Calculated properties

Ge(110) with a monolayer of H (one on each outermost Ge atom), etch step (*Ge)(*GeH)2GeBr + HBr(g) → (*GeH)2GeBr2 + *GeH (HBr breaking the Ge-Ge back bond), lateral cell size: 1.36 nm²; r²SCAN+rVV10 (remark: this method missed its lab check on barriers); E_act (adsorbed reactants → TS) 1.94 eV; relative TS energy (separated reactants = 0) 1.72 eV; backward barrier 1.94 eV
hydroxylated monoclinic HfO2(-111) with 2.3×10¹⁴ cm⁻² terminal and 2.3×10¹⁴ cm⁻² bridging OH groups, reaction O-H* + VOCl3 → O-VOCl2* + HCl (first ligand exchange), 1.31 nm² simulation cell; ωB97M-V//r²SCAN+rVV10 (remark: r2SCAN+rVV10 missed its lab check on barriers; a lower path may exist; the products lie above the transition state; the saddle covers only part of the step; the saddle may be that of another motion); activation barrier relative to the start of the reaction pathway 0.12 eV; saddle-point energy relative to the separated reactants -1.23 eV
otherwise H-terminated diamond (110) surface, reaction H(g) + NH2* → NH* + H2(g) (abstraction by a radical) at a surface C atom, neighbouring C site occupied by H, cell area 1.07 nm²; rev-vdW-DF2//r²SCAN+rVV10 (remark: r2SCAN+rVV10 missed its lab check on barriers); barrier height referenced to the adsorbed state 0.05 eV; saddle-point energy relative to the separated reactants -0.21 eV; reverse reaction barrier relative to the adsorbed product state 0.46 eV; overall barrier height, largest energy difference between any state and a later, higher one, counting desorption 0.07 eV
Si0.5Ge0.5(100) with coadsorbed OH (on every dimer Si) and H (on every dimer Ge) in an alternating-side pattern along the row, etch step (*Ge)2(*GeH)Si(OH) + HF(g) → (*Ge)2SiF(OH) + *GeH2 (HF breaking the Si-Ge dimer bond), cleavage of the 2.46 Å bond of the Si initially coordinated by O at 1.66 Å and Ge at 2.39, 2.39 and 2.46 Å, cell area 1.22 nm²; r²SCAN+rVV10 (remark: this method missed its lab check on barriers; one random arrangement of the alloy); E_act (adsorbed reactants → TS) 1.61 eV; relative TS energy (separated reactants = 0) 0.95 eV; backward barrier 2.41 eV
carbon-doped oxide (SiCOH) with one CH3 for every three Si (amorphous Si30C10O55H30 model), reaction Si-CH3 + H2S → Si-SH + CH4 of one molecule with one Si-CH3 bond, via the lowest-energy TS located among the bonds studied; rev-vdW-DF2 on r²SCAN+rVV10 geometries (remark: barely checked against measurements; the glass is a bond-switching model; probably about 0.2 eV too low, to judge by coupled cluster on molecules); E_a (from the molecule's lowest state next to the bond) 2.37 eV
amorphous SiO2 surface with 1.4 free OH/nm², etch step (*O)SiF3 + HF(g) + HF(g) → *OH + HF(g) + SiF4(g) (HF breaking the last Si-O back bond, with a second HF as the proton's relay; once the site has reacted with 2 HF), initial d(Si-F) = 1.56, 1.57, 1.58 Å and d(Si-O) = 1.59 Å at the reacting Si, 1.59 Å bond broken, cell area 1.45 nm²; HSE06-D3(BJ)//r²SCAN+rVV10 with a CCSD(T) cluster correction (remark: r2SCAN+rVV10 missed its lab check on barriers; a higher saddle may lie on the way; one patch of a glass that a learned potential made; one site of one small amorphous model; the surface is metastable, as it has a lower form); E_act (adsorbed reactants → TS) 1.32 eV; relative TS energy (separated reactants = 0) 0.24 eV; activation energy of the reverse reaction starting from the adsorbed products 1.00 eV; overall activation barrier including desorption (largest uphill energy difference from any state to a later one) 1.32 eV
Si(111) with a monolayer of H (one on each outermost Si atom), etch step (*Si)3Si(CH3) + HF(g) → (*Si)2SiF(CH3) + *SiH (HF breaking the Si-Si back bond), lateral cell size: 1.15 nm²; RPBE//r²SCAN+rVV10 (remark: r2SCAN+rVV10 missed its lab check on barriers; a lower path may exist); E_act (adsorbed reactants → TS) 2.19 eV; relative TS energy (separated reactants = 0) 2.17 eV; backward barrier 1.84 eV
β-phase Si3N4(0001) at coverages of 6.0 NH2 nm⁻² and 6.0 NH nm⁻², reaction Si-N-H* + WF6 → Si-N-WF5* + HF (next cycle's ligand exchange; following N-H* + SiCl4 → N-SiCl3* + HCl and then N-SiCl3* + NH3 → N-SiCl2(NH2)* + HCl and then N-SiCl2(NH2)* + NH3 → N-SiCl(NH2)2* + HCl and then N-SiCl(NH2)2* + NH3 → N-Si(NH2)3* + HCl; the grafted Si is bonded to one NH of the surface), computational cell spanning 1.50 nm^2; HSE06-D3(BJ)//r²SCAN+rVV10 (remark: r2SCAN+rVV10 missed its lab check on barriers); E_act (adsorbed reactants → TS) 1.13 eV; relative energy of the TS (separated reactants = 0) 0.08 eV; reverse barrier height measured from the adsorbed product state 0.62 eV; largest energy rise from any state to any later state along the reaction coordinate, including product desorption 1.13 eV
fluorinated rutile GeO2(110), with 5.6 terminal F and 5.6 bridging F per nm², etch step *GeF + HF(g) → *GeF-F + H (on 1 O) (HF splitting its H-F bond), 1.07 nm² cell; RPBE//r²SCAN+rVV10 (remark: not checked against measurements; other bonds change too; sensitive to the slab's thickness); E_act (adsorbed reactants → TS) 1.97 eV; relative TS energy (separated reactants = 0) 1.96 eV; backward barrier 0.77 eV
4H-SiC(000-1), with one H on each top C atom, etch step (*Si)2CH2 → the surface without it + CH2(g) (CH2 leaving; once the site has reacted with 1 H2), 0.98 nm² cell; rev-vdW-DF2//r²SCAN+rVV10 (remark: r2SCAN+rVV10 missed its lab check on barriers; a spin crossing wasn't calculated; no saddle was found; on the hexagonally stacked one of this polytype's two terraces); reaction barrier 4.55 eV
H-passivated Ge(001)-(2×1), reaction CH3(g) + H* → CH4(g) (abstraction by a radical) at a surface Sn atom next to Ge, 2.56 nm² simulation cell; r²SCAN+rVV10 (remark: this method missed its lab check on barriers; no saddle was found; the barrier from the intact adsorbed state is unknown); activation barrier relative to the start of the reaction pathway 0.00 eV; overall barrier height, largest energy difference between any state and a later, higher one, counting desorption 0.14 eV
amorphous SiO_x (x = 1.75) in a supercell of composition Si40O70, reaction Si-Si + NH3 → Si-NH2 + H-Si of one molecule with one Si-Si bond, via the lowest-energy TS located among the bonds studied; r²SCAN on r²SCAN+rVV10 geometries (remark: barely checked against measurements; the glass is a bond-switching model; probably about 0.2 eV too low, to judge by coupled cluster on molecules); E_a (from the molecule's lowest state next to the bond) 2.02 eV
clean (110) surface of InAs, reaction H2S(g) → SH* + H* (dissociative adsorption; SH goes to the In atom and H to the As atom) at two bonded surface atoms (bare In and bare As), 1.57 nm² simulation cell; r²SCAN+rVV10 (remark: this method missed its lab check on barriers); barrier height referenced to the adsorbed state 0.98 eV; saddle-point energy relative to the separated reactants 0.18 eV; reverse activation barrier E_a(rev) 1.01 eV
La2Si2O7 glass, reaction Si-O + HCl → Si-Cl + H-O of one molecule with one Si-O bond, for a representative 1.69 Å bond between the Si under attack (bound to 4 O) and the leaving-group O (bound to 2 Si and 1 La, at 90° and 135° to the bond); r²SCAN+rVV10 (remark: barely checked against measurements; a learned potential made the glass; other bonds change too; probably about 0.2 eV too low, to judge by coupled cluster on molecules; the search is unsure in glasses with a metal; the highest of 3 saddles; includes the molecule's move from another atom, where it may react more easily; leaves out any barrier to the bond's final parting); E_a (from the molecule's lowest state next to the bond) 0.12 eV
otherwise adsorbate-free InP(110) surface, reaction H2(g) + Cl* → H* + HCl(g) (exchange with a surface group; the molecule's H atom bonds to the surface group's Cl atom, and the rest of the molecule stays on the surface) at a surface In atom, neighbouring P site occupied by H, cell area 1.47 nm²; rev-vdW-DF2//r²SCAN+rVV10 (remark: not checked against measurements; the products lie above the transition state; the saddle covers only part of the step); activation barrier relative to the start of the reaction pathway 0.45 eV; saddle-point energy relative to the separated reactants 0.35 eV; overall barrier height, largest energy difference between any state and a later, higher one, counting desorption 1.29 eV
AlN(0001) with co-adsorbed H on surrounding sites, reaction Ga(C2H5)3(g) + NH2* → NH(Ga(C2H5)2)* + C2H6(g) (exchange with a surface group; the two bonds swap partners) at a surface Al atom, three-quarters of the surface atoms H-terminated, an adjacent Al among them, A = 1.00 nm² per cell; r²SCAN+rVV10 (remark: not checked against measurements; a higher saddle may lie on the way; a lower path may exist; the saddle covers only a later part of the step; the saddle may be that of another motion; the surface rearranged as it relaxed); activation energy from an intermediate 1.30 eV; saddle-point energy relative to the separated reactants -1.14 eV; overall barrier height, largest energy difference between any state and a later, higher one, counting desorption 1.64 eV